AgY3S3TeSe (space group P-6, No. 174) by r²SCAN -> calculated smallest direct gap 2.050 eV
Si, under 3 GPa by LDA -> calculated smallest direct gap 2.558 eV [expt.: Si (Fd-3m) at ambient pressure: smallest direct gap 3.4 eV (298 K, at Γ)]
CdInS2Cl (space group P2/m, No. 10) by GW (G₀W₀@PBEsol) -> calculated smallest direct gap 1.542 eV
Na3Ag2F5 (space group R-3m, No. 166) by revPBE+D3(BJ) -> calculated smallest direct gap 1.990 eV